DFT results

LuBiO4 (P2/c) was studied in vdW-DF2, where its calculated smallest direct gap equals 0.703 eV.

Within HSE06 hybrid DFT, MgSO₄ (110) (I4₁/amd) (11.6 Å film) is found to have a calculated smallest direct gap of 7.175 eV.

Within HSEsol, KZnSb (11-20) (P-6m2) (9.0 Å film) is found to have a calculated smallest direct gap of 1.378 eV.

SrAuAs (11-20) (P-6m2) (8.9 Å film) was studied in N12-SX, where its calculated smallest direct gap equals 0.798 eV.